First-principles data

| compound | space group | functional | C44 [GPa] | ν_VRH |
|---|---|---|---|---|
| Al3Ni2 | I4/mmm, tetragonal | MACE-MPA-0 (machine-learned potential) | 101.1 | 0.371 |